compound	symmetry	functional	shear modulus [GPa]	modulus of elasticity [GPa]
NaTaN2	P4_12_12	DFT (r2SCAN)	32	85
Cu4SnSiTe6	P1	r2SCAN+rVV10	25	67
Ba32Ga12O	P1	r2SCAN+rVV10	9	24
LaSc4O6	Cmcm	DFT (r2SCAN)	94	239
Ti2Pt2AlSb	P-4m2	DFT (r2SCAN)	67	174
Co3Ni2Pt	C2	DFT (r2SCAN)	92	243
Y5Co3	Cmcm	DFT (r2SCAN)	27	68
nickel molybdate	P2/c	r2SCAN+U+rVV10	46	112
Sr2InPaO6	P2_1/c	DFT (r2SCAN)	60	157
BaIn4O7	Cmcm	DFT (r2SCAN)	59	153
NiTi4S8	F-43m	DFT (r2SCAN)	38	99
Y3NiSb3	P4/nmm	DFT (r2SCAN)	40	101